First-principles data

With r²SCAN, we obtain for the Sn–vacancy complex (SnHf–VO) in m-hafnium dioxide (energetically preferred configuration in each charge state) (remark: not checked against measurements) a (0/-1) charge transition level above the VBM of 3.93 eV, a linear pressure coefficient of ε(0/-1) − E_VBM of 40 meV/GPa and a pressure derivative of the (0/-1) level depth below the conduction-band minimum of -34 meV/GPa. With HSE, we obtain for a vacancy of As in free-standing monolayer arsenene (buckled honeycomb) (remark: depends on the cell's size; such values missed their lab check) a (+1/0) charge transition level above the VBM of 0.17 eV, a (+1/0) charge transition level below the CBM of 2.10 eV and an absolute (+1/0) transition level (vacuum level = 0) of -5.69 eV. Calculations on Re on Mo's site beside O on S's site in free-standing monolayer 2H-MoS2 with dielectric-dependent range-separated hybrid r2SCAN (remark: depends on the cell's size; a charge is only barely stable; such values missed their lab check) yield a (0/-1) charge transition level above the VBM of 2.70 eV, a (0/-1) charge transition level below the CBM of 0.05 eV and an absolute (0/-1) transition level (vacuum level = 0) of -3.96 eV. Calculations on F at an interstitial site (F_i) in zincite (zinc(II) oxide) with DD-RSH-CAM (remark: a lower state may be missing; the host's gap may be too wide; this method missed its lab check) yield a (+1/0) charge transition level above the VBM of 0.75 eV, a (+1/0) charge transition level below the CBM of 3.19 eV, a (0/-1) charge transition level above the VBM of 2.08 eV and a (0/-1) charge transition level below the CBM of 1.86 eV. Calculations on Ta at an interstitial site (Ta_i) in 1T-hafnium disulphide in P-3m1 with HSE (remark: a lower state may be missing; not converged with the cell's size; spin-orbit coupling matters here, and is left out; a less sure level; less sure for a partly filled d or f shell; this method missed its lab check) yield a (+4/+3) charge transition level above the VBM of 0.60 eV and a (+4/+3) charge transition level below the CBM of 1.24 eV. With DD-RSH-CAM, we obtain for Co at an interstitial site (Co_i) in zinc-blende ZnSe (remark: a lower state may be missing; less sure for a partly filled d or f shell; this method missed its lab check) a (+2/+1) charge transition level above the VBM of 1.66 eV and a (+2/+1) charge transition level below the CBM of 1.42 eV. With DD-RSH-CAM, we obtain for Au incorporated on the Al sublattice (AuAl) in B3 aluminium arsenide (remark: spin-orbit coupling matters here, and is left out; less sure for a partly filled d or f shell) a (+1/0) charge transition level above the VBM of 0.29 eV, a (+1/0) charge transition level below the CBM of 1.94 eV, a (0/-1) charge transition level above the VBM of 0.89 eV, a (0/-1) charge transition level below the CBM of 1.34 eV, a (-1/-2) charge transition level above the VBM of 1.43 eV and a (-1/-2) charge transition level below the CBM of 0.81 eV. With HSE, we obtain for a Zr self-interstitial (Zr_i) in m-zirconium oxide (energetically preferred configuration in each charge state) (remark: not checked against measurements) a (+3/+2) charge transition level above the VBM of 3.65 eV, a linear pressure coefficient of ε(+3/+2) − E_VBM of -21 meV/GPa and a pressure derivative of the (+3/+2) level depth below the conduction-band minimum of 17 meV/GPa.